Calculated properties

ZrMo2B4 (Immm) was studied in r²SCAN, where its hyperbolic bandwidth equals 0.00 eV and its mean interband ε″ (800–2500 nm) equals 41.
Mg5Ag (R32) was studied in r²SCAN, where its hyperbolic bandwidth equals 0.00 eV and its mean interband ε″ (800–2500 nm) equals 52.
Within r²SCAN, MgCd (Pmma) is found to have a hyperbolic bandwidth of 0.00 eV and a mean interband ε″ (800–2500 nm) of 65.
Within r²SCAN, Ta3MoZn8 (P3m1) is found to have a hyperbolic bandwidth of 0.00 eV and a mean interband ε″ (800–2500 nm) of 38.
ZrNb₂Mo (P4/mmm) was studied in r²SCAN, where its hyperbolic bandwidth equals 0.00 eV and its mean interband ε″ (800–2500 nm) equals 42.
CrGeON (P4/mmm) was studied in r²SCAN, where its hyperbolic bandwidth equals 0.95 eV and its mean interband ε″ (800–2500 nm) equals 12.
Ni2PtCu2Ga2 (C2/m) was studied in r²SCAN, where its hyperbolic bandwidth equals 0.00 eV and its mean interband ε″ (800–2500 nm) equals 32.
La₃Mg₂Ni₄ (C2/m) was studied in r²SCAN, where its hyperbolic bandwidth equals 0.00 eV and its mean interband ε″ (800–2500 nm) equals 44.
Mg₈PdCu₂ (C2/m) was studied in r²SCAN, where its hyperbolic bandwidth equals 0.00 eV and its mean interband ε″ (800–2500 nm) equals 40.
Within r2SCAN+rVV10, HgInBr (P4/nmm) is found to have a hyperbolic bandwidth of 0.55 eV and a mean interband ε″ (800–2500 nm) of 3.0.
Sr₃Cu₂Ag₄ (C2/m) was studied in r²SCAN, where its hyperbolic bandwidth equals 0.00 eV and its mean interband ε″ (800–2500 nm) equals 18.
Sc₆PtSe₂ (P-62m) was studied in r²SCAN, where its hyperbolic bandwidth equals 0.00 eV and its mean interband ε″ (800–2500 nm) equals 32.
CaAgZn₁₀ (Pmmm) was studied in r²SCAN, where its hyperbolic bandwidth equals 0.00 eV and its mean interband ε″ (800–2500 nm) equals 51.
Within r²SCAN, BaRh₃Ga₂ (P6/mmm) is found to have a hyperbolic bandwidth of 0.00 eV and a mean interband ε″ (800–2500 nm) of 28.
Sr₂Ni₂Zn (C2/c) was studied in r²SCAN, where its hyperbolic bandwidth equals 0.00 eV and its mean interband ε″ (800–2500 nm) equals 32.
Within r²SCAN, Sr₂Pd₄In₃Sb (P-4m2) is found to have a hyperbolic bandwidth of 0.00 eV and a mean interband ε″ (800–2500 nm) of 41.
Within r²SCAN, MoRh₄ (I4/m) is found to have a hyperbolic bandwidth of 0.00 eV and a mean interband ε″ (800–2500 nm) of 103.
In4Sb3Se (I-42m) was studied in r2SCAN+rVV10, where its hyperbolic bandwidth equals 0.00 eV and its mean interband ε″ (800–2500 nm) equals 4.4.
Within r²SCAN, YPtZn (P-62m) is found to have a hyperbolic bandwidth of 0.00 eV and a mean interband ε″ (800–2500 nm) of 44.
Sc₄Ir₃Al (P4/mmm) was studied in r²SCAN, where its hyperbolic bandwidth equals 0.00 eV and its mean interband ε″ (800–2500 nm) equals 42.
Within r²SCAN, YGa₃ (P6₃/mmc) is found to have a hyperbolic bandwidth of 0.00 eV and a mean interband ε″ (800–2500 nm) of 40.
Y₃Rh₈Pt (R-3m) was studied in r²SCAN, where its hyperbolic bandwidth equals 0.00 eV and its mean interband ε″ (800–2500 nm) equals 55.
Within r²SCAN, Nb5Si3N (P63/mcm) is found to have a hyperbolic bandwidth of 0.00 eV and a mean interband ε″ (800–2500 nm) of 51.
Within r2SCAN+rVV10, BaMgPd (Cmcm) is found to have a hyperbolic bandwidth of 0.00 eV and a mean interband ε″ (800–2500 nm) of 32.